| Formula | System | Functional | Remark | Result |
|---|---|---|---|---|
| h-BN-like AlN with 41.7% Lu substitution on the cation sublattice, layers constrained to be planar | fully relaxed Al₂₈Lu₂₀N₄₈ supercell, one special quasi-random structure | r2SCAN+rVV10 | - | effective coordination number of aluminum 4.2; mean bond length of aluminum atoms 1.976 angstrom; effective coordination number of lutetium 4.7; mean bond length of lutetium atoms 2.205 angstrom; effective coordination number of nitrogen 4.1; mean bond length of nitrogen atoms 2.047 angstrom |
| tetragonal (P42/nmc) Hf0.5Zr0.5O2 with Al on 6.25% of the cation sites and W on 3.12% of the cation sites | stress-free, one quasi-random Zr15Hf14Al2WO64 cell | r2SCAN+rVV10 | the tetragonal cell is distorted, and is tetragonal only on average | effective coordination number of aluminum 4.0; mean bond length of aluminum atoms 1.807 angstrom; effective coordination number of hafnium 6.4; mean bond length of hafnium atoms 2.124 angstrom; effective coordination number of zirconium 6.4; mean bond length of zirconium atoms 2.133 angstrom |
| B3-type Al₀.₆₇Sc₀.₃₃N with In at 8.33% cation-site occupancy | fully relaxed Al₂₈Sc₁₆In₄N₄₈ supercell, one special quasi-random structure | r2SCAN+rVV10 | - | effective coordination number of aluminum 4.0; mean bond length of aluminum atoms 1.915 angstrom; effective coordination number of scandium 4.0; mean bond length of scandium atoms 2.076 angstrom; effective coordination number of indium 4.0; mean bond length of indium atoms 2.133 angstrom |
| AlN:Zn,Ta (25 and 12.5 cat%, respectively), layered hexagonal structure with the layers fixed flat | fully relaxed Al₃₀Zn₁₂Ta₆N₄₈ supercell, one special quasi-random structure | r2SCAN+rVV10 | - | effective coordination number of aluminum 4.3; mean bond length of aluminum atoms 1.946 angstrom; effective coordination number of tantalum 4.6; mean bond length of tantalum atoms 2.002 angstrom; effective coordination number of zinc 4.3; mean bond length of zinc atoms 2.054 angstrom |
| wurtzite Al0.67Sc0.33N with Y on 4.17% of the cation sites | stress-free, one quasi-random Al30Sc16Y2N48 cell | r2SCAN+rVV10 | - | effective coordination number of aluminum 4.0; mean bond length of aluminum atoms 1.911 angstrom; effective coordination number of scandium 4.0; mean bond length of scandium atoms 2.080 angstrom; effective coordination number of yttrium 4.2; mean bond length of yttrium atoms 2.218 angstrom |
| h-BN-like AlN with 8.33% Sc substitution on the cation sublattice, layers constrained to be planar | epitaxially strained to the (0001) plane of the wurtzite phase at +2% biaxial strain, single Al₄₄Sc₄N₄₈ SQS | r2SCAN+rVV10 | - | effective coordination number of aluminum 4.0; mean bond length of aluminum atoms 1.882 angstrom; effective coordination number of scandium 4.6; mean bond length of scandium atoms 2.045 angstrom; effective coordination number of nitrogen 4.0; mean bond length of nitrogen atoms 1.891 angstrom |
| B3-type Al₀.₆₇Sc₀.₃₃N with B at 2.08% cation-site occupancy | fully relaxed Al₃₁Sc₁₆BN₄₈ supercell, one special quasi-random structure | r2SCAN+rVV10 | - | effective coordination number of aluminum 4.0; mean bond length of aluminum atoms 1.909 angstrom; effective coordination number of scandium 4.0; mean bond length of scandium atoms 2.072 angstrom; effective coordination number of boron 3.9; mean bond length of boron atoms 1.670 angstrom |
| polar orthorhombic (Pca21) ZrO2 with Al on 6.25% of the cation sites and compensating vacancies on 1.56% of the O sites | clamped to the polar phase's (001) plane at -2% biaxial strain, in its own lowest orientation, one quasi-random Zr30Al2O63 cell | r2SCAN+rVV10 | - | effective coordination number of aluminum 5.0; mean bond length of aluminum atoms 1.898 angstrom; effective coordination number of zirconium 6.5; mean bond length of zirconium atoms 2.136 angstrom; effective coordination number of oxygen 3.2; mean bond length of oxygen atoms 2.118 angstrom |